DFT results

At the r2SCAN+D3(BJ) level, GaCl [C2/m] (applied [100]–[010] shear of +2.4%) shows a lowest optical phonon at the zone centre (negative if imaginary) of 61.17 cm⁻¹.
According to GAM, CsAsSTe [R3m] has a lowest optical phonon at the zone centre (negative if imaginary) of -100.7 cm⁻¹.
According to DFT (LDA), MgCdZn2S4 [P-42m] has a lowest optical phonon at the zone centre (negative if imaginary) of 65.67 cm⁻¹.
According to DFT-r2SCAN, Ta2CrFe [Fm-3m] (+1% biaxial strain in the (001) plane) has a lowest optical phonon at the zone centre (negative if imaginary) of 166.3 cm⁻¹.
At the DFT-r2SCAN level, CoSn2 [Fm-3m] shows a lowest optical phonon at the zone centre (negative if imaginary) of 147.5 cm⁻¹.
At the DFT-r2SCAN level, MgLi2SnSSe3 [Cm] shows a lowest optical phonon at the zone centre (negative if imaginary) of 74.22 cm⁻¹.
According to DFT-r2SCAN, SrRuP [P4/nmm] has a lowest optical phonon at the zone centre (negative if imaginary) of 81.66 cm⁻¹.
At the DFT-PBEsol level, Ga4As3Bi [Amm2] shows a lowest optical phonon at the zone centre (negative if imaginary) of 30.22 cm⁻¹.
At the optB88-vdW level, HfRu2B2 [I4/mmm] (pressurized to 12 GPa) shows a lowest optical phonon at the zone centre (negative if imaginary) of 128.7 cm⁻¹.
At the DFT-r2SCAN level, RuPt5 [Cmmm] (on the lattice of RuIr5) shows a lowest optical phonon at the zone centre (negative if imaginary) of 118.4 cm⁻¹.
At the PET-OMat-S (machine-learned potential) level, Ni2AuGa [P4/mmm] (+1.2% biaxial strain in the (001) plane) shows a lowest optical phonon at the zone centre (negative if imaginary) of 86.78 cm⁻¹.
At the DFT-PBEsol level, ZnNiCu [Imma] shows a lowest optical phonon at the zone centre (negative if imaginary) of -66.15 cm⁻¹.